Calculated properties

| Compound | System | Functional | Remark | Mean energy of the Y d level in the conduction band (above the valence band edge) [eV] | Bottom of the Y d level in the conduction band (above the valence band edge) [eV] | Top of the Y d level in the conduction band (above the valence band edge) [eV] | Filling of the Y d level in the conduction band [%] | Share on Y of the Y d level in the conduction band [%] |
|---|---|---|---|---|---|---|---|---|
| heavily yttrium-doped AlN (P63mc, 2.78% of the aluminum replaced, 1.3×10²¹ dopant atoms/cm³) | periodically doped with neutral impurities, r2SCAN cell parameters from before doping, excluding SOC | LAK on r2SCAN geometries | not checked against measurements | 6.21 | 5.79 | 6.83 | 0.0 | 49 |